Simulation summary

* V4Co3CaO12 [#1]: r2SCAN+U calculated direct-gap volume deformation potential a_V 1.45 eV, d(log moment)/d(log volume) 0.29, bulk modulus B 211 GPa
* C9H6N6 [#2]: r2SCAN+rVV10 bulk modulus K 13 GPa